B diffusion along the (21-31) twin boundary in hcp Ru
functional: r2SCAN
remark: this method missed its lab check
ΔE for moving the solute from its most stable bulk Ru site to the segregation site (negative = downhill): -2.27 eV

Pca2_1 Hf0.5Zr0.5O2:(Al,Gd) with 3.12% Al and 3.12% Gd on the cation sublattice and 1.56% charge-compensating V_O on the O sublattice, stress-free, Hf15Zr15AlGdO63 SQS supercell, one configuration
functional: r2SCAN+rVV10
average Bader charge per Al atom: 2.57 e
average Bader charge per Hf atom: 2.73 e
average Bader charge per Zr atom: 2.69 e
average Bader charge per Gd atom: 2.21 e
average Bader charge per O atom: -1.37 e